Simulation summary

According to r²SCAN, the LiBiSiO4 (010) surface (Pnma, No. 62) (remark: may be polar) has a surface energy per unit area of 0.88 J/m2.

At the r²SCAN+rVV10 level, the cubic scandium dodecaboride (110) surface shows a surface energy per unit area of 2.86 J/m2.

According to r²SCAN, the Ca12Be17O29 (111) surface (F-43m, No. 216) has a surface energy per unit area of 0.89 J/m2.

According to r²SCAN+rVV10, the Bi4CdTe7 (0001) surface (P-3m1, No. 164) has a surface energy per unit area of 0.16 J/m2.

According to LDA, the (10-10) surface of Hf3TaAl2C2 (P3m1) has a surface energy per unit area of 2.29 J/m2.

According to r²SCAN, the (111) surface of MgSeO4 (Cmcm) has a surface energy per unit area of 0.62 J/m2.

According to r²SCAN, the Zr2CN (10-14) surface (R-3m, No. 166) has a surface energy per unit area of 1.60 J/m2.

According to r²SCAN, the (211) facet of Ba6Ga2O8(O2) (I4/m, No. 87) has a surface energy per unit area of 0.68 J/m2.